Simulation summary

formula  space group  case  method  remark  result  measured
PdIn  Pm-3m  +2.25% uniaxial strain along [111], other dimensions held  DFT-PBEsol  without LO-TO splitting  highest Γ-point phonon frequency 142 cm⁻¹  -
Sn2Ge3S2Se3  R3m  -  HSEsol  doubtful: the gap is so narrow that the bands may be inverted  hole effective mass mh* harmonically averaged over directions 0.250 m_0  -
ScBiS  P4/nmm  -  PET-OMat-S (machine-learned potential)  -  volume 24 Å³ per atom  -
MnGaSn  I4mm  (001) in-plane biaxial strain of +0.5%  DFT-HSE06  -  density of states within about 0.4 eV of the Fermi energy 0.393 states/eV per atom; largest local magnetic moment (spin contribution) 4.453 Bohr magnetons; strain energy 0.405 meV per atom; average in-plane stress (σxx + σyy)/2 (tensile > 0) 0.528 GPa  -
BaCu4As2  Cmmm  -  PET-OMAD-S (machine-learned potential)  without LO-TO splitting  highest Γ-point phonon frequency 252 cm⁻¹  -
Sr2PdAlGa2  P-6m2  -  DFT-PBEsol  -  density of states within about 0.4 eV of the Fermi energy 0.601 states/eV per atom; max. Γ phonon freq. (computed cell) 310.2 cm⁻¹; E_mix (ref. Sr2PdGa3 and Sr2PdAl3, both P-6m2) 0.063 meV per atom  -
NaAcSbH  P-6m2  uniaxial [0001] strain of -1%  SevenNet-l3i5+D3(BJ) (machine-learned potential)  -  longitudinal stress in uniaxial tension (+) or compression (−) -0.816 GPa  -
plumbous fluoride  Fm-3m  -  DFT (LDA)  -  theoretical E_gap 4.2 eV  band gap 5.0 eV (cubic)
L10 manganese aluminum  -  -  DFT-r2SCAN  -  density of states within about 0.2 eV of the Fermi energy 0.512 states/eV per atom; average electron speed at the Fermi level 5.396 10⁵ m/s; near-EF spin polarization -44.79 %; largest local magnetic moment (spin contribution) 2.888 Bohr magnetons  MnAl (τ, P4/mmm): ordered moment 1.94 μB (for Mn)
Pt4AgTi4Cu  Pmm2  -  BLYP  doubtful: it includes the strain energy of another functional's geometry  enthalpy of formation -0.6 eV atom⁻¹  -
Cu2HgGeS2Se2  Fmm2  -  DFT-HSE06  -  volume 22 Å³ per atom  -
rhombohedral perovskite potassium metaniobate  -  -  rSCAN  -  theoretical E_gap 2.9 eV  -